Computed values

K2Mg2O7Si2 [P-31m, No. 162], (10-10) face, 13.2 Å thick
functional: SOGGA
remark: doubtful: it includes the strain energy of another functional's geometry
surface energy per unit area: 0.78 J m-2

fluorite-type CoSi2 [Fm-3m, No. 225]
functional: DFT-r2SCAN
DOS within ~0.4 eV of EF: 0.360 states/eV per atom

Ti5TaIn4 [P4/mmm]
functional: DFT-r2SCAN
DOS within ~0.2 eV of EF: 0.837 states/eV per atom

NiAs-type TiSe [P63/mmc], Pt substituting for Ti, 1 in 18
functional: DFT-r2SCAN
substitution energy E_sub: 2.47 eV

Ag2GeHgSSe3 [Cm, No. 8], (010) face, 12.4 Å thick
functional: DFT-HSE06
mean nearest-neighbour distance: 2.404 Å
slab thickness d between the centres of the outermost atoms: 12.41 Å
closest atom–atom distance: 2.237 Å

O5SSr2 [C2, No. 5]
functional: DSH
computed VBM–CBM gap: 4.87 eV

SrZnSi [P63/mmc], Ge substituting for Si, 1 in 8
functional: SOGGA
remark: doubtful: it includes the strain energy of another functional's geometry
substitution energy E_sub: -0.27 eV

GeLu2O7Si [Cm, No. 8]
functional: DFT-r2SCAN
Debye temperature ΘD from the average sound velocity: 433.2 K